| Formula | Symmetry | System | Method | Result |
|---|---|---|---|---|
| Cu2GaS3 | Cm, monoclinic | - | DFT (r2SCAN) | near-Fermi-level density of states (DOS, window half-width ≈ 0.4 eV) 0.497 states/eV per atom; maximum zone-centre phonon frequency ω_max of the modelled cell 365.3 cm^-1 |
| Zr2TiAg3Zn3In3 | Cmm2, orthorhombic | - | DFT (r2SCAN) | near-Fermi-level density of states (DOS, window half-width ≈ 0.4 eV) 0.472 states/eV per atom; G_Hill 40.42 GPa; Hill-averaged Young's modulus 106.8 GPa; maximum zone-centre phonon frequency ω_max of the modelled cell 222.2 cm^-1; energy of mixing ΔE_mix (reference states: TiAgZnIn and ZrAgZnIn, both in space group P4mm) 2.878 meV atom⁻¹; Hill-averaged Poisson ratio 0.322 |
| Ba4Au2CuAgAs4 | Imm2, orthorhombic | - | DFT-LDA | near-Fermi-level density of states (DOS, window half-width ≈ 0.4 eV) 0.128 states/eV per atom; energy of mixing ΔE_mix (reference states: Ba2AuCuAs2 and Ba2AuAgAs2, both in space group P-6m2) -2.828 meV atom⁻¹ |
| Ba10SrLa | I4/mmm, tetragonal | - | DFT (PBEsol) | near-Fermi-level density of states (DOS, window half-width ≈ 0.4 eV) 1.483 states/eV per atom |
| Sn5Ge4C3 | P3m1, trigonal | - | hybrid DFT (HSE06) | near-Fermi-level density of states (DOS, window half-width ≈ 0.4 eV) 0.316 states/eV per atom |
| AlB6N4P3 | R3m, rhombohedral | (0001) biaxial strain, ε = -1.5% | DFT (PBEsol) | near-Fermi-level density of states (DOS, window half-width ≈ 0.4 eV) 0.068 states/eV per atom; total energy per atom referenced to zero strain 5.418 meV atom⁻¹; direction-averaged in-plane stress σ_ip (positive for tension) -6.028 GPa |
| ordered NbAs0.25P0.75 | Cm, monoclinic | - | AM05 | near-Fermi-level density of states (DOS, window half-width ≈ 0.4 eV) 0.279 states/eV per atom |
| Au2CuSbSe4 | I-42m, tetragonal | - | BEEF-vdW | near-Fermi-level density of states (DOS, window half-width ≈ 0.4 eV) 0.565 states/eV per atom |
| ZrTa2SiC2 | P63mc | on the lattice of ZrTa2AlC2 | hybrid DFT (HSE06) | near-Fermi-level density of states (DOS, window half-width ≈ 0.4 eV) 0.309 states/eV per atom |
| Rh5Ni | P4/mmm | - | DFT (r2SCAN) | near-Fermi-level density of states (DOS, window half-width ≈ 0.4 eV) 1.426 states/eV per atom; maximum zone-centre phonon frequency ω_max of the modelled cell 254.7 cm^-1 |
| AlB2-type niobium diboride | P6/mmm, hexagonal | - | rVV10 | near-Fermi-level density of states (DOS, window half-width ≈ 0.4 eV) 0.359 states/eV per atom |
| Zr4Ta3TiGe4 | I-42m, tetragonal | - | MS-B86bl | near-Fermi-level density of states (DOS, window half-width ≈ 0.4 eV) 0.518 states/eV per atom |